In2Ga4Se3S3 [Cm], sheet, 1 layer by PET-OMAD-S+D3(BJ) (machine-learned potential) → energy of cleavage 0.46 J/m^2
Mg3ZnO4 [P-43m] by DFT (PBE) → K$_{0}$ 118 GPa
ZrTiO4 [Pmma] by r2SCAN meta-GGA → atomic volume 12.9 A^3/atom
TaTiHf4Nb2Si8 [Cmmm] by DFT (PBEsol) → calculated band gap 0.00 eV
Ga2PAs [P3m1], (11-20) surface, 5.9 Å film by DFT (PBEsol) → electron affinity 4.57 eV
tetragonal MgZnO$_{2}$ [P4/mmm], (110) face, 8.5 Å film by DFT (PBEsol) → electron affinity 3.29 eV
MgAl2, (0001) film, about 7 Å thick ({111} on the underlying cubic axes) by DFT (PBEsol) → E$_{vac}$ − E$_{F}$ 4.11 eV
tetragonal Si$_{2}$CGe [I$\bar{4}$2d], (110) face, 7.0 Å film by LAK → E$_{vac}$ − E$_{F}$ 4.69 eV
MnVSi2 [P21], (100) surface, 4.6 Å film by DFT (PBEsol) → magnetic moment per atom 0.00 μ_B/atom
tetragonal SnSiO$_{4}$ [P$\bar{4}$2$_{1}$m], Ge replacing Sn, 1 in 4 by HSE03 → calculated largest eigenvalue gap in the neighborhood of the Fermi level 3.831 eV, calculated energy separation between the highest filled and lowest empty states 3.831 eV
rutile vanadium(IV) oxide, (001) face, 5.7 Å film by PBE+U → electron affinity 4.94 eV
trigonal LaAl$_{2}$Ge$_{2}$ [P$\bar{3}$m1], Sb replacing Ge, 1 in 12 by optB86b-vdW → N(E) within ~0.4 eV of E$_{F}$ 0.378 states/eV per atom
orthorhombic Fe$_{2}$Co [Fmmm], (010) face, 6.0 Å film by DFT (PBEsol) → magnetic moment per atom 2.31 μ_B/atom
tetragonal BP (boron monophosphide) [I$\bar{4}$m2], under +1.5% of biaxial strain in the (001) plane by DFT (PBE) → calculated largest eigenvalue gap in the neighborhood of the Fermi level 0.967 eV, calculated energy separation between the highest filled and lowest empty states 0.967 eV [observed: unstrained BP (F-43m): band gap 2.02 eV]
rhombohedral TiSn$_{3}$O$_{8}$ [R$\bar{3}$] by DFT (PBEsol) → atomic volume 10.7 A^3/atom
rhombohedral Hf$_{4}$N$_{3}$ [R3m] by MACE-MPA-0 (machine-learned potential) → ΔE$_{f}$ -1.56 eV/atom
cristobalite-type BAsO4 [I-4], (100) surface, 4.6 Å film by PBE+D3 (remark: doubtful: it includes the strain energy of another functional's geometry) → surface energy σ 1.34 J/m^2
Rh (elemental rhodium), (001) thin film, about 12 Å thick, with Pt for the outermost Rh by DFT (PBE) → mean nearest-neighbour distance 2.695 angstrom, vertical height h between the lowest and highest atoms 9.600 angstrom, substituent–host nearest-neighbor distance in the film 2.728 angstrom
TiPdAlAs [Pmn21], (100) surface, 9.0 Å film by PET-OMat-S (machine-learned potential) → surface energy σ 1.15 J/m^2
orthorhombic ZnS (zinc monosulfide) [Imm2], under +0.75% of biaxial strain in the (110) plane by DFT (PBEsol) → calculated largest eigenvalue gap in the neighborhood of the Fermi level 1.990 eV, calculated energy separation between the highest filled and lowest empty states 1.990 eV [observed: unstrained ZnS (phase not stated): band gap 3.54 eV (300 K, direct)]
monoclinic HfSe$_{2}$ (hafnium(IV) selenide) [P2$_{1}$/c], (001) face, 9.9 Å film by HSE06@PBE → calculated band gap 1.82 eV [observed: bulk HfSe2 (CdI2 type, P-3m1): band gap 1.13 eV (indirect, optical absorption)]
trigonal Ta$_{2}$W$_{2}$Se$_{5}$Te$_{3}$ [P3m1], As replacing Se (site 2 of 5), 1 in 15 by r²SCAN+rVV10 (remark: doubtful) → N(E) within ~0.4 eV of E$_{F}$ 0.447 states/eV per atom
WO3 [P4/nmm], neutral W vacancy, 32-atom cell by HSE06 hybrid DFT → calculated largest eigenvalue gap in the neighborhood of the Fermi level 0.546 eV, calculated energy separation between the highest filled and lowest empty states 0.000 eV, net spin magnetisation per cell 4 Bohr magnetons, largest local spin magnetic moment μ$_{spin}$ 2.201 Bohr magnetons [observed: WO3 (P21/c): band gap 2.6 eV (n-type)]
orthorhombic AlInGaPSb$_{2}$ [C222$_{1}$], (110) face, 11.5 Å film by DFT-LDA → electron affinity 3.89 eV
monoclinic Ge$_{2}$Si [P2$_{1}$/m], As replacing Si, 1 in 8 by DFT (PBE) → a-axis lattice constant 4.055 angstrom, b lattice parameter 6.562 angstrom, c 10.54 angstrom, mean distance between the dopant and its 4 nearest neighbours 2.515 angstrom, relative change in mean atomic volume 1.431 %
hexagonal Fe$_{3}$Sn [P6$_{3}$/mmc], (0001) face, 8.5 Å film by DFT (PBEsol) → spin polarisation in the vicinity of the Fermi level -36.61 %, largest local spin magnetic moment μ$_{spin}$ 2.449 Bohr magnetons
orthorhombic TiO$_{2}$ (titanium(IV) oxide) [Pnma], (010) face, 7.5 Å film by r2SCAN meta-GGA (remark: doubtful: it includes the strain energy of another functional's geometry) → surface energy σ 0.50 J/m^2 [observed: TiO2 (rutile, P42/mnm): mean surface energy 2.2 J/m² (calorimetry)]
cinnabar-type mercury monoxide, neutral Hg self-interstitial, 24-atom cell by r²SCAN+D3(BJ) → largest displacement of a host atom 1.359 angstrom
K2MgH4 [I4/mmm], Ca substituting for K, under +3.6% of biaxial strain in the (001) plane, 1 in 18 by r2SCAN meta-GGA (remark: doubtful) → net spin magnetisation per cell 0.000 Bohr magnetons, largest local spin magnetic moment μ$_{spin}$ 0.000 Bohr magnetons
body-centered cubic molybdenum by r²SCAN+rVV10 → N(E) within ~0.4 eV of E$_{F}$ 0.536 states/eV per atom
W$_{2}$MoS$_{5}$Se, Bi replacing S (site 4 of 5) in a sheet, 1 in 15 by DFT (PBE) → a-axis lattice constant 3.223 angstrom, b lattice parameter 16.65 angstrom, vertical height h between the lowest and highest atoms 3.807 angstrom, mean distance between the dopant and its 3 nearest neighbours 2.897 angstrom, relative change in area per atom 0.448 %
HfSnS4 [Imma] by MACE-MPA-0 (machine-learned potential) → modulus of rigidity (Hill average) 23.74 GPa, E$_{VRH}$ 60.04 GPa, ω$_{max}$(Γ) of the simulation cell 324.8 cm⁻¹, ν (Hill average) 0.265, longitudinal sound velocity v$_{l}$ (polycrystalline) 3.882 km s⁻¹, transverse sound velocity v$_{t}$ of the polycrystalline aggregate 2.197 km s⁻¹